| compound | space group | case | theory | remark | result | observed |
|---|---|---|---|---|---|---|
| La16CoO16Se3S8 | Cm | - | r²SCAN | - | formation energy -3.08 eV/atom | - |
| Zr4Ni2N | Fd-3m | (111) surface, no spin | GGA-PBEsol | - | surface energy 2.10 J/m2 | - |
| Cu₂ZnGeTeS₃ | #8 | - | HSE | - | calculated least direct gap 1.17 eV; calculated band gap with spin-orbit coupling 1.15 eV | - |
| LaAg₃Sn₂ | #191 | - | r2SCAN+rVV10 | - | shear modulus 27 GPa; Young's modulus 72 GPa | - |
| Ba₂NpNbO₆(311̄) | #12 | - | r²SCAN | - | ionization potential 2.75 eV | - |
| NaRh4As3 | P4/mmm | (001) surface | the study of adsorption in HSE06+D4 (starting from r2SCAN's structures) | - | adsorption energy of H by HSE06+D4 0.08 eV; adsorption energy of CO by HSE06+D4 -0.47 eV; adsorption energy of H less that of CO by HSE06+D4 0.55 eV | - |
| ZrCoSi | #62 | - | r²SCAN | - | spin polarisation of the current, negative for the minority spin -8 %; lowest plasma frequency of any direction 1.80 eV; highest plasma frequency of any direction 1.88 eV; resistivity times mean free path 32.6 10⁻¹⁶ Ω m²; resistivity times mean free path, along the best axis 31.1 10⁻¹⁶ Ω m²; resistivity times mean free path, along the worst axis 34.0 10⁻¹⁶ Ω m² | - |
| Mg₅ZnO₆ | #12 | - | G₀W₀@r2SCAN, before the exciton | - | calculated band gap by G0W0, before the exciton 6.78 eV | - |
| Zr₂Ge(312) | #140 | - | r²SCAN | - | surface energy 1.99 J/m2 | - |
| Sr4Pd3Zn | Pmm2 | - | r2SCAN+rVV10 | - | density 5.50 g/cm³; energy above competing phases 28 meV/atom; cohesive energy 3.35 eV/atom; states at Fermi level 0.53 per eV per atom | - |
| K₂MnO₃ | #63 | - | HSE | - | calculated least direct gap 2.88 eV | - |
| Ga₄BiAs₃ | #215 | - | r2SCAN+rVV10 | - | magnetic moment 0.00 μB/atom | - |
| SrZn₁₅Si₁₆As₁₆P₁₆ | #5 | - | r2SCANh | - | volume 20.4 Å³/atom | - |
| CaNbB₄(0001) | #191 | - | r²SCAN | - | surface energy 1.69 J/m2 | - |
| LaMg₃Rh | #11 | - | r²SCAN | - | formation energy -0.37 eV/atom | - |
| Ca2In | Pnma | (210) surface | r²SCAN | on (210), with the saddle 1.06 eV below the gas | barrier to splitting gaseous H2O in r2SCAN 0.00 eV | - |
| ScPt₆Sb | #123 | - | r2SCAN+rVV10 | - | bulk modulus 224 GPa | - |
| CuAlSnS₄ | #74 | - | r2SCAN+rVV10 | - | density 4.27 g/cm³; energy above competing phases -15 meV/atom; cohesive energy 4.16 eV/atom | CuAlSnS4 (α, cubic): density 4.171 g/cm³ (calculated from X-ray cell) |
| Y₂Ti₂Co₁₅(0001) | #166 | - | r²SCAN | - | surface energy 2.17 J/m2 | - |
| Sc₅Hf₅Si₆ | #38 | - | r2SCAN, with faces that a learned potential relaxed and DFT didn't | - | formation energy of a 5 nm particle, from slabs that a learned potential relaxed and DFT didn't -0.491 eV per atom | - |
| TlTeF₅ | #62 | - | r2SCAN+rVV10 | - | formation energy -2.25 eV/atom | - |
| TbAgTe2 | P-421m | - | r²SCAN | - | density-of-states mass of the electrons 0.68 mₑ; density-of-states mass of the holes 0.46 mₑ; electrons' least distance to the next band, among the states near their edge 0.12 eV; electron mass in the lightest direction 0.45 mₑ; electron mass in the heaviest direction 0.56 mₑ; distance from the electrons' edge to the other spin's 0.00 eV | - |
| AgZn₂AlTe₄ | #121 | - | r²SCAN | - | volume 29.7 Å³/atom | - |
| ordered Cd₀.₅Zn₀.₅Te | #122 | - | r²SCAN | - | calculated least direct gap 1.42 eV | - |
| MnGe2Se4 | C2/m | - | r2SCAN+rVV10 | - | volume 25.1 Å³/atom | - |
| CaZn₂Si₂(103) | #139 | - | r2SCAN+rVV10 | - | work function 4.14 eV | - |
| Lu₂CoGa₄Ge₂ | #139 | - | r²SCAN | - | bulk modulus 97 GPa | - |
| Ba24RhSn7O40 | I-4 | (112) surface | r²SCAN | may be polar | surface energy 0.63 J/m2 | - |
| alpha-cristobalite silicon(IV) oxide | - | - | DD-r2SCANH | - | calculated band gap 10.51 eV | SiO2 (phase not stated): band gap 9.0 eV (300 K) |
| GeV3O9 | P4/ncc | - | r2SCAN+U | - | volume 14.0 Å³/atom | - |
| Tm₃Cu₄Ge₄ | #71 | - | r²SCAN | - | density 9.40 g/cm³; energy above competing phases -36 meV/atom; states at Fermi level 0.19 per eV per atom | - |
| ordered Hf₀.₂₅Ti₀.₇₅ | #194 | - | r²SCAN | - | formation energy 0.03 eV/atom | - |